Within r2SCAN+rVV10, the non-polar Pbcn phase of HfO$_2$ with 12.5% of the cations replaced by Ti (clamped to the polar phase's (001) plane at 0% biaxial strain, in its own lowest orientation, one quasi-random Hf28Ti4O64 cell) is found to have a mean atomic charge of Ti from Bader analysis of 2.38 e, a mean atomic charge of Hf from Bader analysis of 2.74 e and a mean atomic charge of O from Bader analysis of -1.35 e.